* YCl3 in P6_3/m: GW (G0W0 from PBE) computed bandgap energy 6.2 eV